Simulation summary

crystal  space group  case  functional  remark  mean Fermi velocity vF [×10⁵ m/s]
Hg  P6/mmm  r2SCAN structure  HSE06  the lattice has imaginary phonons at 295 K in one or more functionals  13.4
B2 RhIn  -  at the r2SCAN equilibrium geometry  PBEsol  the lattice has imaginary phonons at 295 K in one or more functionals  6.51
YNiSi3  Cmmm  r2SCAN-optimized geometry with lattice parameters a < c < b  r2SCAN with spin–orbit coupling  -  7.21
SrAu5  P6/mmm  r2SCAN structure  HSE06  -  11.4